First-principles data

When CsHI₂ in I4/mcm is calculated with OFR2, the electron effective mass is 0.70 m_e.

We ran r2SCAN meta-GGA on In₄SbAs₃Si₄S₄ in R3m and found that its density of states within about 0.4 eV of the Fermi level is 0.057 states/eV per atom.

When BaErP₂O₈ in P-3m1 is calculated with MACE-MPA-0 (machine-learned potential), the lowest optical phonon at the zone centre (negative if imaginary) is 35.68 cm⁻¹.

We ran MACE-MPA-0 (machine-learned potential) on Cu₃Co in Immm and found that its volume is 11.8 Å³/atom.